Simulation summary

- Pd2In intermetallic (Pnma, orthorhombic), (110) top surface, current along [1-10], single crystal with fully diffuse surfaces: r²SCAN + a Boltzmann size-effect model (remark: not checked against measurements; its bulk resistivity comes from a calculation that missed its lab check) electrical resistivity at T = 295 K for a square cross-section interconnect line with 5 nm width 64.2 uOhm cm, electrical resistivity at T = 295 K for a square cross-section interconnect line with 10 nm width 41.1 uOhm cm, electrical resistivity at T = 295 K for a square cross-section interconnect line with 20 nm width 29.4 uOhm cm